DFT results

Ge(110) contacted by Zr5Si3
functional: r2SCAN
interfacial energy per unit area (γ_int): 0.0846 J/m2

Fm-3m HfN(100) on P-4m2 AlGaAs2(112) [zincblende (110)]
functional: r2SCAN+rVV10 with HSE06 band edges
remark: this method failed a lab check: a barrier's change between two metals on one substrate
n-type Schottky barrier height: 1.35 eV
p-type Schottky barrier height: 0.400 eV

Mo0.5W0.5S2/MoTeSe vdW heterojunction
functional: HSE06 with r2SCAN's spin-orbit shift
calculated band gap Eg of MoTeSe: 1.59 eV
calculated band gap Eg of Mo0.5W0.5S2: 2.05 eV

hexagonal Hf(10-11)/orthorhombic Ag2GeS3(010) interface
functional: r2SCAN+rVV10 with HSE06 band edges
remark: this method failed a lab check: a barrier's change between two metals on one substrate
n-type Schottky barrier height: 0.422 eV
p-type Schottky barrier height: 1.20 eV

tetragonal TeO2(110) on a cubic SnTe(111) substrate
functional: r2SCAN+rVV10
ideal work of separation (W_sep): 0.752 J/m2
shortest nearest-neighbor distance across the interface: 2.05 angstrom
interface dipole Δ: -0.767 eV

Mo(110)/rock salt-type KBr(001) stack
functional: r2SCAN+rVV10
film–substrate separation: 2.44 angstrom

4H-CdBr2(0001) [4H polytype]/tetragonal TlSe(100) interface
functional: r2SCAN+rVV10 with HSE06 band edges
valence band offset of CdBr2 with respect to TlSe: -2.43 eV
conduction band offset of CdBr2 with respect to TlSe: 0.936 eV

fcc Al(111)/rhombohedral RbTbS2(10-14) interface
functional: r2SCAN+rVV10 with HSE06 band edges
remark: this method failed a lab check: a barrier's change between two metals on one substrate; 4f levels left out
n-type Schottky barrier height: 0.822 eV
p-type Schottky barrier height: 2.30 eV

fcc Au(111)/orthorhombic SrCO3(100) interface, lattice match 2
functional: r2SCAN+rVV10 with HSE06 band edges
remark: this method failed a lab check: a barrier's change between two metals on one substrate
n-type Schottky barrier height: 3.91 eV
p-type Schottky barrier height: 2.50 eV

Fm-3m CaO(100) on P63mc GaN(11-20)
functional: r2SCAN+rVV10 with HSE06 band edges
valence band offset of CaO with respect to GaN: -0.672 eV
conduction band offset of CaO with respect to GaN: 1.44 eV
experiment: the interface of GaN with CaO: valence band offset 1 eV (GaN's edge is the higher, film, XPS), conduction band offset 2.5 eV (CaO's edge is the higher, film, XPS)

Al0.25Ga0.75As0.5Sb0.5–Al0.8125Ga0.1875As0.5625Sb0.4375 heterointerface on a (001) InP substrate
functional: HSE06+SOC
conduction band offset of Al0.8125Ga0.1875As0.5625Sb0.4375 with respect to Al0.25Ga0.75As0.5Sb0.5: 0.179 eV
valence band offset of Al0.25Ga0.75As0.5Sb0.5 with respect to Al0.8125Ga0.1875As0.5625Sb0.4375: 0.310 eV
calculated band gap Eg of Al0.25Ga0.75As0.5Sb0.5: 1.06 eV
calculated band gap Eg of Al0.8125Ga0.1875As0.5625Sb0.4375: 1.55 eV

4H-CdBr2(0001) on a cubic Si(110) substrate, lattice match 3
functional: r2SCAN+rVV10
ideal work of separation (W_sep): 0.192 J/m2
shortest nearest-neighbor distance across the interface: 3.69 angstrom
interface dipole Δ: -0.221 eV